Task: estimate the r2SCAN result for Al on Ge's site next to N on O's site in alpha-quartz GeO2 (space group P3121) (charge +1, C1 symmetry, local vibrational mode: the 3rd highest of 5 found about its light atoms, in a phonon gap) (remark: its lab check passed, but had no case like this).
Answer: harmonic wavenumber 418 cm-1 and harmonic wavenumber (¹⁵N in place of ¹⁴N at the defect's N) 415 cm-1

Q: What does HSE06 on r²SCAN geometries give for the recoil ejection of H from the surface of initially bare Si(100), with buckled dimers (p(2×2)), then modified (added HBr: 5.1 per nm²) (kick along the outward normal to the H atom, which has 1 H-Si bond to the surface and lies 1.07 Å below the highest atom, 1.18 nm² cell at 0 K) (remark: the same calculation in r2SCAN missed its lab check on differences between elements' cohesive energies)?
A: The frozen-atom removal energy (to take neutral H far away with every atom frozen) is 3.57 eV.

Task: estimate the r²SCAN with HSE06 band edges result for a Re atom occupying an Y lattice site in rhombohedral YOF (space group R-3m).
Answer: zero phonon line (hole capture at charge +1) 3.67 eV, relaxation energy (hole capture at charge +1) 1.65 eV, mean phonon energy (hole capture at charge +1) 63 meV, lower bound on the Huang Rhys factor (hole capture at charge +1) 25.9, classical barrier to nonradiative capture (hole capture at charge +1) 0.63 eV and emission width at 300 K (hole capture at charge +1) 0.83 eV

Q: What does LC-ωPBE-D3(BJ)/SMD//B3LYP-D4 give for hydrolysis of the Si–O bond in the SiO2 cluster model SiF3-OSiF3 by H2O in aqueous solution (3 additional explicit water molecules, pure water, associative mechanism) (remark: this method missed its lab check)?
A: The Gibbs energy of the product complex relative to the separated reactants (25 °C) is -9.8 kJ/mol.

Task: estimate the r²SCAN+rVV10 result for the band of the symmetric C-H stretch of CH3 bonded to Si (3 modes per cell) at the reacting site after the step SiMe3(NMe2) → SiMe3* + NMe2* on bare InAs(110) (lateral cell size 1.6 nm²) (remark: the product may have lower forms).
Answer: harmonic wavenumber of the band's lowest mode 2981 cm-1 and harmonic wavenumber of the band's highest mode 3006 cm-1

Q: What does HSE06 give for a defect pair of a Sn atom occupying a Ga lattice site and a Zn antisite on the Ga site in InGaZnO4 (space group P2/m) (Ga and Zn ordered in rows, charge +1, spin 1/2, about C1 symmetry, nucleus: Sn with 5 O at 1.97 to 2.06 Å, part of the defect, 4.03 Å from the atom with the most spin) (remark: the isotropic part lacks core polarization)?
A: The isotropic ¹¹⁹Sn hyperfine coupling a is 19.7 MHz and the axial ¹¹⁹Sn hyperfine coupling b (A∥ = a + 2b) is -0.48 MHz.

Task: estimate the r²SCAN+rVV10 result for the reaction Si-O + HF → Si-F + H-O of one molecule with one Si-O bond in amorphous Na2Si2O5 (at one 1.64 Å bond picked as typical, with the attacked Si bonded to 4 O, and the leaving O to 2 Si at an angle of 130° to the bond) (remark: not checked against measurements; a learned potential made the glass; other bonds change too; the search is unsure in glasses with a metal).
Answer: energy of the molecule beside the bond before it reacts (relative to the free gas and the empty glass) -1.15 eV

Q: What does RPBE//r²SCAN+rVV10 give for the reaction O-H* + Ga(NMe2)3 → O-Ga(NMe2)2* + HNMe2 (first ligand exchange) on β-Ga2O3(010), hydroxylated, terminal OH 5.8 nm⁻², bridging OH 5.8 nm⁻² (1.37 nm² slab cell) (remark: not checked against measurements; a surface atom is also pulled from its site; other bonds change too)?
A: The reaction energy (from the separated reactants to the separated products) is -0.11 eV and the desorption energy of the gaseous product is -0.93 eV.

Task: estimate the optB88-vdW//rev-vdW-DF2 result for the reaction Al(CH3)2Cl* → Al(CH3)Cl* + CH3* on Al-terminated θ-CuAl2(001) precovered with 1.1 iPr-amd per nm² (1.83 nm² cell, iPr-amd: N,N'-diisopropylacetamidinate) (remark: the same calculation in rev-vdW-DF2 missed its lab check on clean surfaces' barriers; the clean surface's cell may differ in width).
Answer: energy of the transition state less that on the clean surface, both relative to the gas 0.04 eV

Task: estimate the HSE06 result for Al on Zr's site next to Ti on Hf's site in HfZrO4 (space group Pc) (polar orthorhombic phase, Hf and Zr in alternate (001) planes, charge 0, spin 1/2, about C1 symmetry, nucleus: Zr with 7 O at 2.03 to 2.46 Å, 2.46 Å from the atom with the most spin) (remark: a lower, rearranged state exists; the isotropic part is numerically unsure by about 3 MHz; the isotropic part lacks core polarization).
Answer: principal ⁹¹Zr hyperfine value (smallest in size) 4.96 MHz, principal ⁹¹Zr hyperfine value (middle in size) 5.42 MHz and principal ⁹¹Zr hyperfine value (largest in size) 5.67 MHz

Q: What does r²SCAN molecular dynamics give for the recoil ejection of CuCl from the surface of initially clean Cu(100) with 7.9 Cl atoms added per nm² (CuCl with its shared ligands kicked outward normal to the surface, its Cu bonded to 8 surface Cu and 1 surface Cl atoms, its Cl atoms making 3 bonds to surface Cu, Cu 1.66 Å under the uppermost atom, 1.01 nm², 0 K, one run at 6.533 eV recoil)?
A: The rise of the CuCl (at 15.45 fs) is 0.54 Å, the rise of the CuCl (at 31.66 fs) is 1.05 Å, the rise of the CuCl (at 48.14 fs) is 1.53 Å, the rise of the CuCl (at 68.43 fs) is 2.08 Å, the rise of the CuCl (at 85.9 fs) is 2.53 Å and the rise of the CuCl (at 107.22 fs) is 3.05 Å.

Q: What does PBEsol give for Cr_i migration in rhombohedral perovskite LaAlO3 (path: the lowest for long-range travel, charge +2) (remark: rough, as the host's stress is far from linear; a rival form or path lies close; the supercell may bias an open shell's anisotropy; not checked against measurements)?
A: The lowest principal value of the saddle's elastic dipole less the ground state's orientation average (positive if it expands the crystal) is -9.2 eV, the middle principal value of the saddle's elastic dipole less the ground state's orientation average (positive if it expands the crystal) is -6.0 eV and the highest principal value of the saddle's elastic dipole less the ground state's orientation average (positive if it expands the crystal) is 31.2 eV.

Task: estimate the BEEF-vdW on rescaled rev-vdW-DF2 geometries result for W in place of one Si atom 3.4 Å below the Si/Ti-terminated TiSi(210) surface (axes b < c < a) (remark: the same calculation in rev-vdW-DF2 missed its lab check on pure metals).
Answer: substitution energy (W taken from solid W, Si returned to solid Si) 3.19 eV and segregation energy (from the like site 5.0 Å deep, negative if this site is favored) -0.06 eV

Task: estimate the DD-PBE0 on HSE06 geometries result for a defect pair of a Ga atom occupying a Sn lattice site and a Nb atom occupying a Sn lattice site in rutile SnO2 (charge +1, spin 1/2, about Cs symmetry, nucleus: Sn with 6 O at 2.05 to 2.09 Å, 4.85 Å from the atom with the most spin, mean of 2 alike).
Answer: net spin on the atom (in its Voronoi cell) 0.000 electrons

Task: estimate the rev-vdW-DF2 result for the band of the bend of OH bonded to Si (3 modes per cell) at the reacting site before the step O-H* + SiMe3(NMe2) → O-SiMe3* + HNMe2 on α-quartz SiO2(0001) with 9.7 geminal silanols per nm² (1.4 nm² cell) (remark: not checked against measurements).
Answer: infrared intensity (per cell, field normal to the surface) 13 km/mol

Task: estimate the RPBE result for the Si adatom on Si-terminated C11b WSi2(001) (ideal cut, lowest-energy termination) (remark: not checked against measurements; this ideal face wouldn't be stable in equilibrium; may not be converged with the cell's size).
Answer: effective formation energy (against the bulk, stoichiometric crystal at 300 °C) -1.06 eV